DFT results

optB88-vdW//rev-vdW-DF2 predicts that CHCHCHCHCH adsorbed on Rh(111) precovered with 4.0 CO per nm² (1.01 nm² cell) (remark: the same calculation in rev-vdW-DF2 missed its lab check on clean surfaces) has a formation energy (reference species: CH4(g), H2(g)) of 3.95 eV and an adsorption energy relative to that on the clean surface (positive = destabilized) of -0.18 eV.